First-principles data

When ordered Ge1.5Si1.5N4 [R-3m, No. 166] is calculated with PBE+D3(BJ), the calculated largest energy gap near the Fermi level is 1.693 eV and the calculated ε(lowest unoccupied) − ε(highest occupied) is 1.693 eV.